orthorhombic Ca$_{2}$BiSb$_{2}$ [Immm, No. 71] / HSE06 / DOS within ~0.2 eV of E$_{F}$ 0.347 states/eV per atom
orthorhombic Zr$_{2}$Ta$_{2}$CoIrSi$_{4}$ [C222, No. 21] / r²SCAN (remark: doubtful) / volume 16 Å³/atom